Simulation summary

| formula | space group | case | theory | remark | ¹⁷⁷Hf A-tensor eigenvalue of smallest magnitude [MHz] | intermediate-magnitude principal value of the ¹⁷⁷Hf hyperfine tensor [MHz] | ¹⁷⁷Hf HFC principal value A_ii (greatest in magnitude) [MHz] |
|---|---|---|---|---|---|---|---|
| polar orthorhombic hafnium oxide | #29 | Ta-on-Hf substitution adjacent to an Y-on-Hf substitution (Ta_Hf–Y_Hf), charge +1, spin 1/2, about C1 symmetry, nucleus: Hf with 7 O at 2.05 to 2.21 Å, 2.15 Å from the atom with the most spin | HSE06 | the electron may be partly the host's own; the isotropic part lacks core polarization | -19.4 | -20.8 | -22.1 |
| hafnon (hafnium silicate) | - | F-on-O substitution adjacent to a missing Hf atom (F_O–v_Hf), charge 0, spin 1/2, about C1 symmetry, nucleus: Hf with 8 O at 2.11 to 2.27 Å, 4.17 Å from the atom with the most spin | HSE06 | this charge is never the stable one; the isotropic part lacks core polarization | -1.06 | -1.43 | -1.53 |